crystal	symmetry	theory	remark	result
magnesium aluminum telluride (MgAl$_{2}$Te$_{4}$)	C2	GGA-PBEsol	-	directional harmonic mean hole mass ⟨1/m$_{h}$*⟩⁻¹ 0.374 mₑ
NaBaSrO$_{6}$At	F$\bar{4}$3m	r²SCAN	doubtful	directional harmonic mean hole mass ⟨1/m$_{h}$*⟩⁻¹ 1.539 mₑ
ordered Mg$_{0.25}$Hg$_{0.5}$Zn$_{0.25}$Te	R3m	r2SCAN+D4	-	directional harmonic mean hole mass ⟨1/m$_{h}$*⟩⁻¹ 0.104 mₑ
HgMg2Se2Te	P3m1	r²SCAN	-	directional harmonic mean hole mass ⟨1/m$_{h}$*⟩⁻¹ 0.242 mₑ
CaTlSCl	R3m	LDA	-	directional harmonic mean hole mass ⟨1/m$_{h}$*⟩⁻¹ 0.641 mₑ
K$_{2}$MoOF$_{5}$	I4mm	r²SCAN	doubtful	directional harmonic mean hole mass ⟨1/m$_{h}$*⟩⁻¹ 7.315 mₑ
Mg4HgSeTe4	I-4	r²SCAN	-	directional harmonic mean hole mass ⟨1/m$_{h}$*⟩⁻¹ 0.495 mₑ; Voigt–Reuss–Hill shear modulus 14.58 GPa; aggregate Young's modulus Y (VRH) 39.03 GPa; elastic stiffness constant C$_{11}$ 56.23 GPa; elastic stiffness constant C$_{12}$ 30.38 GPa; elastic stiffness constant C$_{13}$ 34.63 GPa
NbSe$_{2}$IBr	P$\bar{1}$	r2SCAN-L	doubtful	directional harmonic mean hole mass ⟨1/m$_{h}$*⟩⁻¹ 1.617 mₑ
ordered Mg$_{0.25}$Cd$_{0.75}$Se	P$\bar{4}$3m	r²SCAN	-	directional harmonic mean hole mass ⟨1/m$_{h}$*⟩⁻¹ 0.332 mₑ; formation energy referenced to the F$\bar{4}$3m phases of CdSe and MgSe 1.774 meV/atom
BiRhBr6	C2	TM	doubtful	directional harmonic mean hole mass ⟨1/m$_{h}$*⟩⁻¹ 2.396 mₑ
KGaPo$_{2}$	I4/mcm	TM	-	directional harmonic mean hole mass ⟨1/m$_{h}$*⟩⁻¹ 0.511 mₑ
ordered TlO$_{3}$Br$_{0.5}$Cl$_{0.5}$	R3m	r²SCAN	doubtful	directional harmonic mean hole mass ⟨1/m$_{h}$*⟩⁻¹ 1.493 mₑ